{"compound": "SnSiP", "space_group": "Cmcm", "method": "r²SCAN+rVV10", "average imaginary part of the interband relative permittivity (800–2500 nm)": 8.8}
{"compound": "NiSi₂P₃", "space_group": "Imm2", "method": "DFT (r2SCAN)", "average imaginary part of the interband relative permittivity (800–2500 nm)": 11}
{"compound": "YIrAl₄", "space_group": "Pmma", "method": "DFT (r2SCAN)", "average imaginary part of the interband relative permittivity (800–2500 nm)": 24}
{"compound": "Ta₄CuGe", "space_group": "P4/mcc", "method": "DFT (r2SCAN)", "average imaginary part of the interband relative permittivity (800–2500 nm)": 32}
{"compound": "NbNiPd2", "space_group": "Pmmn", "method": "DFT (r2SCAN)", "average imaginary part of the interband relative permittivity (800–2500 nm)": 31}
{"compound": "Ca₂IrB₁₀", "space_group": "Pbam", "method": "DFT (r2SCAN)", "average imaginary part of the interband relative permittivity (800–2500 nm)": 8.7}
{"compound": "La₃Ag₂Sn₄", "space_group": "C2/m", "method": "DFT (r2SCAN)", "average imaginary part of the interband relative permittivity (800–2500 nm)": 25}
{"compound": "Ca₃Au₂Sn₃", "space_group": "Cmcm", "method": "DFT (r2SCAN)", "average imaginary part of the interband relative permittivity (800–2500 nm)": 18}
{"compound": "indium antimony telluride", "space_group": "I4/mmm", "method": "r²SCAN+rVV10", "average imaginary part of the interband relative permittivity (800–2500 nm)": 15}
{"compound": "Pd8Bi2Te", "space_group": "C2/m", "method": "DFT (r2SCAN)", "average imaginary part of the interband relative permittivity (800–2500 nm)": 38}
{"compound": "ScFePt₂", "space_group": "P4/mmm", "method": "DFT (r2SCAN)", "average imaginary part of the interband relative permittivity (800–2500 nm)": 32}
{"compound": "CaCrFeC₂", "space_group": "I4̄m2", "method": "DFT (r2SCAN)", "average imaginary part of the interband relative permittivity (800–2500 nm)": 18}
{"compound": "BaIrZn2Ga", "space_group": "P4/mmm", "method": "DFT (r2SCAN)", "average imaginary part of the interband relative permittivity (800–2500 nm)": 2.5}
{"compound": "Y3AlSe2", "space_group": "Immm", "method": "r²SCAN+rVV10", "average imaginary part of the interband relative permittivity (800–2500 nm)": 21}
{"compound": "CeYSeS", "space_group": "R3m", "method": "DFT (r2SCAN)", "average imaginary part of the interband relative permittivity (800–2500 nm)": 30}
{"compound": "SrInGa₂", "space_group": "Pnma", "method": "DFT (r2SCAN)", "average imaginary part of the interband relative permittivity (800–2500 nm)": 27}